Simulation summary

We ran r²SCAN on CaSO4 [P2_13] and found that its computed band gap is 6.31 eV.